- amorphous In-Zn oxide (In:Zn = 1:2), nearest metal to an H on metal at an O vacancy holding two H (charge +2): LAK ΔSCF on r2SCAN geometries (remark: not checked against measurements; a learned potential made the glass) 1σ scatter in ΔE_B(Zn 2p) over 6 sites where the atom is Zn 0.15 eV
- 4H-carborundum, Sc–Mg complex (Sc_{Si}–Mg_{Si}), 4H polytype, charge +1, spin 2, on the hexagonal site of Si and the quasi-cubic site of Si, about Cs symmetry, nucleus: Sc with 5 C at 2.09 to 2.87 Å, part of the defect, 2.16 Å from the atom with the most spin: DD-PBE0 on HSE06 geometries (remark: the ground state is unsure) spin-up minus spin-down electron count in the atom's Voronoi cell 0.134 electrons
- clean Pt(111), surface Pt atom (bonded to H and 9 Pt; level with the adsorbate-free surface's top heavy atom; one of 3 alike) beside the adsorbed product of the step SiH4 → SiH3* + H*, adsorbed at an areal density of 0.94/nm²: RPBE ΔSCF on r2SCAN+rVV10 geometries (remark: its lab check passed, but had no case like this; the program warned about the relaxation's electronic state; the product may have lower forms) E_B(Pt 4f7/2) (E_F = 0, calibrated to one experimental line) 70.83 eV, Pt 4f7/2 BE shift from the substrate signal -0.24 eV
- Mo-site-doped 2H-MoSe2 (P63/mmc) with an atomic ratio Re/(Mo + Re) of 4.17% (6.7×10²⁰ cm⁻³), layered bulk, neutral dopants in a periodic supercell, undoped r2SCAN+rVV10 lattice parameters, without SOC: HSE06 on r2SCAN+rVV10 geometries (remark: not checked against measurements) separation above the conduction band edge of the valley at 0.25 of the way from K to H, undoped host 0.170 eV, change upon doping in the energy offset from the CBM of the conduction valley at fractional position 0.25 on the path from K to H -0.040 eV, E_VBM − E_v(K) in the undoped host 0.272 eV, change on doping of the energy by which the K valence valley sits below E_V -0.010 eV
- originally adsorbate-free Si(100) with buckled dimer rows in p(2×2) order, with 1.7 S nm⁻² added by adsorption, reaction S(g) → S(surface), 1.18 nm² surface cell: r2SCAN+rVV10 (remark: this method missed its lab check on metals) mean energy of reaction for building up this coverage from zero -4.97 eV
- amorphous Al2O3 on bixbyite In2O3(001), Al atom (bonded to 4 O at 1.71 to 1.81 Å; 2.5 Å from the defect's centre; 0.7 Å into the amorphous Al2O3 from the interface) at an O vacancy (charge +2; 1.9 Å into the amorphous Al2O3 from the interface) in a stack: PBEsol ΔSCF on HSE06 geometries (remark: atoms' shifts narrowly missed their lab check; one small model of the interface; includes a wider rearrangement of the stack; the frozen core made Al's shifts 12% off in test molecules) Al 2p core-level shift relative to the same atom in the defect-free structure 0.48 eV, initial-state Al 2p binding energy shift relative to the same atom in the defect-free structure 0.52 eV, final-state relaxation contribution to the Al 2p BE shift vs. the same atom with no defect -0.04 eV
- surface reaction CH3NH2* → CH3NH* + H* on aluminum-terminated D023-ZrAl3(110): RPBE//rev-vdW-DF2 (remark: not checked against measurements) reaction energy E_rxn, non-interacting separate adsorbates -0.62 eV
- cubic InAl3As4 in P-43m, Br replacing As, alloy with an ordered atomic arrangement: HSE06 nearest-neighbour distance d_NN of Br (neighbour: Al), charge +2 2.74 angstrom, Br dopant offset from the lattice site at q = +2 0.03 angstrom, nearest-neighbour distance d_NN of Br (neighbour: Al), charge 0 2.47 angstrom, Br dopant offset from the lattice site at q = 0 0.98 angstrom
- MgO in Fm-3m, Na on Mg's site next to Na on Mg's site, charge -1, spin 1/2, about C2v symmetry: HSE06 (remark: HSE06, which gave the structure, may spread the hole too far) sum of Mg atomic spin populations -0.02 electrons, sum of Na atomic spin populations 0.01 electrons, sum of O atomic spin populations 1.01 electrons
- hydroxyl-terminated bixbyite Y2O3(111) (3.1 bridging OH nm⁻²) with an additional 4.1 HCl nm⁻² adsorbed, 1.94 nm² surface cell: HSE06//r2SCAN+rVV10 (remark: a rebuilt layer, which a real surface needn't reach) vacuum potential energy step change from the unmodified surface, relative to the deep-slab potential 1.03 eV
- the first intermediate in the aqueous cleavage of the Zr-N bond of Zr(OH)3-NHZr(OH)3 (a cluster model of the oxidised surface of a nitride of Zr) by HF2⁻, 3 further explicit waters, etchant at 1 mol/L, a path on which the metal first binds the new group; at this point: with the bond whole and a new group other than water on the metal: ωB97M-V/SMD//B3LYP-D4 WBI(Zr–N_leaving) 0.49
- CH3 adsorbed on Al/Rh-terminated RhAl(110) precovered with 5.9 P per nm², 1.01 nm² cell: rev-vdW-DF2 (remark: this method missed its lab check on clean surfaces) chemisorption or physisorption energy (negative if bound) -2.58 eV, adsorption energy relative to that on the clean surface (positive = destabilized) -0.65 eV